Q: What does r²SCAN+rVV10 give for a 2-atom Ir cluster on α-cristobalite SiO2(101) with 4.9 Si-H per nm² (lowest form found, including any reaction with the surface) (remark: it reacts with the surface, and a lower structure may well be missing)?
A: The minimum Ir-Ir interatomic distance in the cluster is 2.39 angstrom, the shortest distance to a surface H atom is 1.54 angstrom, the cluster charge by Bader (QTAIM) partitioning is -1.09 e, the μ$_{spin}$(cluster), Hirshfeld is 0.0 μ_B and the energy to detach the cluster from the support with its shape held frozen (positive if bound) is 5.64 eV.

Q: What does r²SCAN+rVV10 give for Ir3 cluster on W(110) (most stable structure that is 3D or stands on the surface)?
A: The minimum Ir-Ir interatomic distance in the cluster is 2.39 angstrom, the shortest distance to a surface W atom is 2.48 angstrom, the cluster charge by Bader (QTAIM) partitioning is -1.75 e, the μ$_{spin}$(cluster), Hirshfeld is 0.0 μ_B and the energy to detach the cluster from the support with its shape held frozen (positive if bound) is 13.39 eV.